N at an O vacancy near the interface of SiO₂ with the polar faces of 4H-SiC, 0.9 Å into the amorphous SiO2 from interface 1, the Si face, (0001), of 4H-SiC against SiO2 / hybrid DFT (HSE06) (remark: one site in one model; this method missed its lab check) / E(0/-1) − EV in terms of the 4H-SiC valence band edge: 1.10 eV